First-principles data

Calculations on Ge on Zr's site next to Ti on Zr's site in monoclinic ZrO2 (P21/c) (charge +1, spin 1/2, about C1 symmetry, nucleus: Zr with 7 O at 2.02 to 2.32 Å, 2.23 Å from the atom with the most spin) with r²SCAN on HSE06 geometries (remark: a lower, rearranged state exists; the isotropic part lacks core polarization; in a test radical the isotropic part was over 25% off the all-electron value) yield an axial ⁹¹Zr hyperfine coupling b (A∥ = a + 2b) of -0.77 MHz.

With r²SCAN ΔSCF, we obtain for a Zn atom (neighbours O at 1.89, 2.02, 2.06 and 2.15 Å; nearest metal Ga at 2.80 Å; 2.44 Å from the defect) at interstitial H (charge +1; as a hydroxyl; nearest metals Zn at 2.4 Å, Zn at 2.5 Å, Zn at 2.5 Å, Ga at 3.0 Å and Zn at 3.0 Å) in amorphous gallium-zinc oxide (1:1 Ga:Zn) (remark: not checked against measurements; a learned potential made the glass; without the cell's charged background, about 0.2 eV higher per unit of positive charge) a core-level Zn 2p binding-energy shift (relative to its element's mean in the defect-free film) of 0.57 eV.

With PBEsol, we obtain for the band of the rock of CH3 bonded to N (mixed with the rock of CH3 bonded to C; rock of CH2 bonded to C and N; the lower in wavenumber of 2 such; 4 modes per cell) at the reacting site before the step (O)2Hf(NEtMe)2* + H2O → (O)2Hf(NEtMe)(OH)* + HNEtMe (earlier: Hf(NEtMe)4 binds at O-H and loses NEtMe as HNEtMe, then the grafted group loses NEtMe as HNEtMe to another O-H) on amorphous SiO2 with 4.1 OH per nm² (1.5 nm² cell) (remark: not checked against measurements; one small patch, and a learned potential made the glass) an infrared intensity (per cell, field normal to the surface) of 4.8 km/mol.

With HSE06-D3(BJ) on r²SCAN+rVV10 geometries, we obtain for a single B atom on a pristine freestanding 1H-WSe2 monolayer (atom at the site where it lands) (remark: bonds of the sheet break open) a net spin moment of 1 μB and a calculated gap between the filled and empty levels at Γ (in a periodic sheet of 81 atoms) of 0.98 eV.

With HSE06 ΔSCF on r²SCAN+rVV10 geometries, we obtain for an F atom (bonded to 2 Ti of the surface) of reacted NF3 (split into NO (with O from the slab, with no bond to the surface) and 3 × F (on Ti)) on hydroxylated anatase TiO2(001) at a terminal OH coverage of 4.7 nm⁻² (areal coverage of 0.78 per square nanometer) (remark: its lab check passed, but had no case like this; the real surface's full reconstruction is left out; other products may be lower) a core-level F 1s binding energy (from the vacuum level of the adsorbate-free surface, calibrated to one measured line) of 690.61 eV.

With PBEsol on r²SCAN geometries, we obtain for Be migration by the vacancy mechanism in TaSi2 (P6222) (on Si's site, paired with a vacancy of Si) (remark: not checked against measurements; activation energies built on it missed their lab check) a migration barrier (within the (001) plane) of 0.91 eV, a upper bound on the migration barrier (in all three dimensions) of 1.21 eV and a top of the highest hop in which the guest moves (above the lowest guest-vacancy pair) of 0.87 eV.

With RPBE, we obtain for a 4-atom Mg cluster on bare CoSi2(111), ending in a Si-Co-Si trilayer (no reaction with the surface) (remark: the same calculation in r2SCAN+rVV10 missed its lab check) an energy of the heaped or upright form less the flat-lying form of 0.87 eV.

Calculations on cadmium(II) telluride (F-43m) ((001)[100] shear loading, all other σij = 0) with PBEsol yield a true shear stress (at 28% shear strain) of 4.01 GPa.